Simulation summary

With rev-vdW-DF2//r²SCAN+rVV10, we obtain for the reaction Al(CF3COO)* + F* + CF3COOH(g) → Al(CF3COO)2* + HF(g) at a top Al atom (originally bonded to 6 F) on α-AlF₃(011̄2), six-coordinated site (lateral cell area of 1.92 nm²) (remark: not checked against measurements; a state may be metastable) a ligand-uptake reaction energy of 0.10 eV.

Calculations on the reaction ZrI* + F* + HI(g) → ZrI2* + HF(g) at the added Zr atom (originally bonded to 6 F) on β-ZrF₄(100) with one extra ZrF₄ unit (lateral cell area of 1.54 nm²) with r²SCAN+rVV10 (remark: not checked against measurements) yield a ligand-uptake reaction energy of 0.36 eV.

Calculations on the reaction Hf(OH)* + Cl* + H2O(g) → Hf(OH)2* + HCl(g) at a top Hf atom (originally bonded to 4 O and 3 Cl) on surface-chlorinated monoclinic HfO₂(1̄11) (Cl coverage: 9.2 atoms/nm²) (lateral cell area of 1.31 nm²) with rev-vdW-DF2//r²SCAN+rVV10 (remark: not checked against measurements; a state may be metastable; includes the strain of a crowded layer; may include a rearrangement of the surface) yield a ligand-uptake reaction energy of -0.27 eV.

With r²SCAN+rVV10, we obtain for the reaction Cu* + Cl* + H2(g) → CuH* + HCl(g) at a top Cu atom (originally bonded to 3 Cl) on CuCl(110) (1.60 nm² cell) (remark: not checked against measurements; the whole slab distorted, so it may not be the real surface) a ligand-uptake reaction energy of 0.50 eV.

Calculations on the reaction Cu* + Cl* + CF3COOH(g) → Cu(CF3COO)* + HCl(g) at a top Cu atom (originally bonded to 4 Cl) on CuCl₂(001) facet (lateral cell area of 1.67 nm²) with rev-vdW-DF2//r²SCAN+rVV10 (remark: not checked against measurements; a lower magnetic state may exist; its electronic state is in doubt) yield a ligand-uptake reaction energy of 0.70 eV.

With rev-vdW-DF2//r²SCAN+rVV10, we obtain for the reaction NiI* + Cl* + HI(g) → NiI2* + HCl(g) at the added Ni atom (originally bonded to 4 Cl) on NiCl₂(101̄4) with one added NiCl₂ unit (lateral cell area of 1.44 nm²) (remark: not checked against measurements; a lower magnetic state may exist; its electronic state is in doubt) a ligand-uptake reaction energy of -0.36 eV.

Calculations on the reaction Pd(PEt3)* + PEt3(g) → Pd(PEt3)2* at a top Pd atom (originally bonded to 4 Cl) on α-PdCl2(110) (1.55 nm² cell) with HSE06-D3(BJ)//r²SCAN+rVV10 (remark: not checked against measurements) yield a ligand-uptake reaction energy of -1.94 eV.

Calculations on the reaction CrCl* + F* + HCl(g) → CrCl2* + HF(g) at a top Cr atom (originally bonded to 5 F) on CrF3(01-12) at its fivefold site (1.27 nm² cell) with r²SCAN+rVV10 (remark: not checked against measurements; a state may be metastable) yield a ligand-uptake reaction energy of 0.17 eV.